When Li2In2SeS3 (space group C2) is calculated with PET-OMat-S (machine-learned potential), the polycrystalline shear modulus in the Voigt-Reuss-Hill approximation is 16.42 GPa, the modulus of elasticity (Hill average) is 42.61 GPa, the highest Γ-point phonon frequency of the simulation cell is 350.6 cm^-1, the Poisson's ratio (Hill) is 0.297, the polycrystalline longitudinal sound velocity is 3.982 km s⁻¹ and the polycrystalline transverse sound velocity is 2.139 km s⁻¹.